DFT results

1. GeS2Sc3(001) surface (#71), d_slab = 16.7 Å: r2SCAN meta-GGA E_vac − EF 2.62 eV
2. intermetallic LaScCu2Ni2 (#164): PET-OMat-S (machine-learned potential) ΔEf -0.29 eV/atom
3. barium silver gallium germanide (BaAgGaGe2) (#119), (100) facet, d_slab = 6.9 Å: optB86b-vdW mean density of states in a window of roughly ±0.2 eV centred on EF 0.447 states/eV per atom
4. AgInSeTe (#7): r2SCAN meta-GGA direction-averaged hole mass mh (harmonic mean) 0.195 m0, formation energy referenced to the Pna21 phases of AgInSe2 and AgInTe2 8.591 meV atom⁻¹
5. ordered Al0.75Ga0.25Sb0.25As0.75 (#160): PET-MAD-S 1.6 (machine-learned potential) V/N 24.5 Å3/atom
6. praseodymium silver antimonide (PrAgSb2) (#129): MS-PBEl magnetic moment 0.52 μB per atom
7. MoSn4S10 (C2/m), sheet, 2 layers: PBEsol+DMFT maximum dynamically screened moment of a d shell in the paramagnetic state 1.393 μ_B, largest instantaneous d-shell magnetic moment 2.154 μ_B
8. NaPSe3(100) surface (#2), d_slab = 11.8 Å: SG4 ionization energy 5.41 eV
9. AsCdPSr2(110) surface (#36), d_slab = 12.6 Å: GGA-PBEsol surface energy 0.95 J/m²
10. intermetallic Rh3CuZn2(010) surface (#65), d_slab = 18.9 Å: r2SCAN+SOC calculated bandgap energy 0.00 eV
11. intermetallic U4ReOsAl6(10-10) surface (#164), d_slab = 9.0 Å: r2SCAN meta-GGA calculated bandgap energy 0.00 eV
12. indium gallium zinc oxide (InGaZnO4) (#160), Hf on the Zn site, on 1 of 4 sublattice sites: GGA-PBEsol energy of substitution -2.39 eV
13. intermetallic Mg4RhCu3 (#123), neutral Mg on the Cu site (site 1 of 3), 32-atom host supercell, chemical potentials taken from the elemental phases: HSE06 hybrid DFT (remark: doubtful: it includes the strain energy of another functional's geometry) defect formation energy 0.50 eV
14. As2SSc6 (#12): optPBE-vdW (remark: doubtful: it includes the strain energy of another functional's geometry) ΔEf -1.11 eV/atom
15. intermetallic Pd3Cu (#194): MACE-MPA-0 (machine-learned potential) (remark: without LO-TO splitting) highest phonon wavenumber at q = 0 (without LO–TO splitting) 212 cm^-1
16. C3N6Sc2 (#12), neutral vacancy on the N sublattice (site 2 of 3), 33-atom host supercell, chemical potentials taken from the elemental phases: SevenNet-l3i5 (machine-learned potential) defect formation energy 1.83 eV
17. MoRh5Ga4 (P4/mmm), (101) surface, 11.3 Å film: N12 calculated bandgap energy 0.00 eV
18. ordered Hf0.5Ti0.5SeTe (#8), two-dimensional structure, layer count 1: DFT-LDA (remark: doubtful: it includes the strain energy of another functional's geometry) ΔEf -0.91 eV/atom
19. yttrium gallium fluoride (YGaF6) (#225), (001) facet, d_slab = 12.2 Å: HSE06 hybrid DFT nearest-neighbor distance averaged over all atoms 1.915 Å, slab thickness d between the centres of the outermost atoms 11.82 Å, min. internuclear distance 1.767 Å
20. intermetallic Pd5Zn (#189): PET-MAD-S 1.6 (machine-learned potential) min. optical phonon freq. at Γ (imag. as negative) 80.53 cm^-1
21. Ga8As5Sb3 (P-4), neutral Sb-on-As antisite (site 1 of 4), 32-atom cell: GGA-PBEsol calculated HOMO-LUMO energy gap ΔEHL 0.148 eV
22. ordered Hf0.5Ti1.5CN (#99): vdW-DF-C09 (remark: doubtful: it includes the strain energy of another functional's geometry) ΔEf -1.62 eV/atom
23. rhodium gallium sulfide (Rh3Ga2S2) (#166): HSE06 hybrid DFT V/N 15.8 Å3/atom
24. intermetallic IrCu7 (#225), neutral C interstitial, 32-atom supercell: r2SCAN+SOC mean density of states in a window of roughly ±0.4 eV centred on EF 0.360 states/eV per atom